HSE06 predicts that Au on Si's site next to interstitial Fe in diamond cubic Si (Fd-3m) (charge +1, spin 1, about Cs symmetry, nucleus: Si with 4 Si at 2.34 to 2.40 Å and 1 Fe at 2.57 Å, 2.57 Å from the atom with the most spin) (remark: may be spin-contaminated; the isotropic part lacks core polarization) has a ²⁹Si isotropic hf coupling (A$_{xx}$ + A$_{yy}$ + A$_{zz}$)/3 of -12.6 MHz and an anisotropic part b of the silicon-29 hyperfine interaction (where A∥ = a + 2b) of 1.32 MHz. HSE06 gives the Cl–Ti complex (ClC–TiSi) in 4H-SiC (#186) (4H polytype, charge -1, spin 1, on the quasi-cubic site of C and the quasi-cubic site of Si, about Cs symmetry, nucleus: Si with 4 C at 1.81 to 1.91 Å, 3.17 Å from the atom with the most spin, mean of 2 alike) (remark: the isotropic part lacks core polarization) a ²⁹Si isotropic hf coupling (A$_{xx}$ + A$_{yy}$ + A$_{zz}$)/3 of -7.62 MHz and an anisotropic part b of the silicon-29 hyperfine interaction (where A∥ = a + 2b) of -0.55 MHz. r²SCAN on HSE06 geometries gives Si on Hf's site next to Ti on Hf's site in monoclinic HfO2 (P21/c) (charge -1, spin 1/2, about C1 symmetry, nucleus: Si with 4 O at 1.65 to 1.73 Å and 1 Ti at 2.83 Å, part of the defect, 2.83 Å from the atom with the most spin) (remark: the isotropic part lacks core polarization) a ²⁹Si isotropic hf coupling (A$_{xx}$ + A$_{yy}$ + A$_{zz}$)/3 of -9.82 MHz and an anisotropic part b of the silicon-29 hyperfine interaction (where A∥ = a + 2b) of -0.57 MHz. HSE06 predicts that vanadium on the Si site in sinoite (Si$_{2}$N$_{2}$O) (charge -2, spin 3/2, about C1 symmetry, nucleus: Si with 1 O at 1.64 Å and 3 N at 1.65 to 1.75 Å, 3.1 Å from the atom with the most spin) (remark: the isotropic part lacks core polarization) has a ²⁹Si isotropic hf coupling (A$_{xx}$ + A$_{yy}$ + A$_{zz}$)/3 of -9.15 MHz and an anisotropic part b of the silicon-29 hyperfine interaction (where A∥ = a + 2b) of -0.59 MHz.